Simulation summary

| crystal | system | theory | remark | result |
|---|---|---|---|---|
| (N₂)_i in amorphous In–Ga–Zn–O (In:Ga:Zn = 3:1:1) | EF = EC, N₂ gas reference | r2SCAN | a learned potential made the glass; not checked against measurements; without dispersion | standard deviation of the energy of formation at charge 0 across sites neighbouring voids 0.41 eV |
| H2O impurity (one molecule, intact or as two OH) in amorphous 1:1:2 In-Ga-Zn oxide | Fermi level at the conduction band minimum, against water vapour | r2SCAN | a learned potential made the glass; not checked against measurements, and a related check on crystals missed; without dispersion | standard deviation over sites beside voids of the formation energy (charge 0, as two hydroxyls) 0.31 eV; standard deviation over sites beside voids of the formation energy (charge 0, as a whole molecule) 0.31 eV |
| one added water molecule (whole or as two hydroxyls) in amorphous Ga-Zn oxide (Ga:Zn = 1:5) | Fermi level at the conduction band minimum, against water vapour | r2SCAN | a learned potential made the glass; not checked against measurements, and a related check on crystals missed; without dispersion | standard deviation over sites beside voids of the formation energy (charge 0, as two hydroxyls) 0.31 eV; standard deviation over sites beside voids of the formation energy (charge 0, as a whole molecule) 0.28 eV |
| (H₂)_i in amorphous In–Ga–Zn–O (In:Ga:Zn = 2:1:3) | EF = EC, H₂ gas reference | DD-PBE0 | a learned potential made the glass; not checked against measurements | formation energy SD across sites bordering voids (H₂ undissociated, charge state 0) 0.16 eV |
| an interstitial O2 molecule in amorphous In-Ga-Zn oxide (In:Ga:Zn = 4:2:3) | Fermi level at the conduction band minimum, against O2 gas | r2SCAN | a learned potential made the glass; not checked against measurements, and a related check on crystals missed; without dispersion | standard deviation of the energy of formation at charge -1 across sites neighbouring voids 0.46 eV; standard deviation of the energy of formation at charge -2 across sites neighbouring voids 0.71 eV; standard deviation of the energy of formation at charge 0 across sites neighbouring voids 0.35 eV |
| molecular H₂ interstitial defect in amorphous InGaO (In/Ga = 1/2) | EF = EC, H₂ gas reference | HSE06 (relaxed in HSE06) | a learned potential made the glass; not checked against measurements | formation energy SD across sites bordering voids (H₂ undissociated, charge state 0) 0.12 eV |
| H2O impurity (one molecule, intact or as two OH) in amorphous 1:3:2 In-Ga-Zn oxide | Fermi level at the conduction band minimum, against water vapour | HISS | a learned potential made the glass; not checked against measurements, and a related check on crystals missed; without dispersion | standard deviation over sites beside voids of the formation energy (charge 0, as two hydroxyls) 0.35 eV; standard deviation over sites beside voids of the formation energy (charge 0, as a whole molecule) 0.22 eV |
| (H₂)_i in amorphous In–Ga–Zn–O (In:Ga:Zn = 5:1:3) | EF = EC, H₂ gas reference | HSE06 (relaxed in HSE06) | a learned potential made the glass; not checked against measurements | formation energy SD across sites bordering voids (H₂ undissociated, charge state 0) 0.16 eV |